Computed values

orthorhombic copper palladium oxide CuPd<sub>3</sub>O<sub>4</sub> (Cmmm), temperature: 300 by Boltzmann equation in PET-MAD, on a structure that the potential relaxed and DFT didn't => mean lattice thermal conductivity at 300 K by the Boltzmann equation in a learned potential 45.35 W/(m K), lattice thermal conductivity in its best direction at 300 K by the Boltzmann equation in a learned potential 54.47 W/(m K), lattice thermal conductivity in its worst direction at 300 K by the Boltzmann equation in a learned potential 36.34 W/(m K), ratio of the best direction's lattice thermal conductivity to the worst's at 300 K by the Boltzmann equation in a learned potential 1.50, mean lattice thermal conductivity with one isotope of each element at 300 K by the Boltzmann equation in a learned potential 48.99 W/(m K), mean width of the phonons, as a share of their frequency, at 300 K by the Boltzmann equation in a learned potential 0.60 %
tetragonal HgAsP (P4<sub>1</sub>2<sub>1</sub>2), temperature: 600, bands: hse06, carriers: holes, doping: 19 by AMSET without the carriers' screening of phonons (r2SCAN's bands fitted to HSE06's, with spin-orbit coupling) => mobility of holes at 600 K by AMSET 46 cm²/(V s), mobility of holes at 600 K by AMSET along the second-best axis 33 cm²/(V s), share of polar phonons in the pure crystal's scattering of holes at 600 K 95 %, rate at which polar phonons scatter holes in the pure crystal at 600 K 85.0 per ps, mobility with 10¹⁹ holes per cm³ at 600 K by AMSET 41 cm²/(V s), conductivity with 10¹⁹ holes per cm³ at 600 K by AMSET 66 S/cm
cubic Ba-Au-Bi compound Ba<sub>2</sub>AuBi (Fm-3m), temperature: 300, bands: hse06, carriers: holes, doping: 19 by r2SCAN's bands fitted to HSE06's (with spin-orbit coupling) => band gap of the bands used, in HSE06 with spin-orbit coupling 0.56 eV
rhombohedral PrTbTe2 (R-3m) by r2SCAN+rVV10 => shear modulus 26 GPa, Young's modulus 69 GPa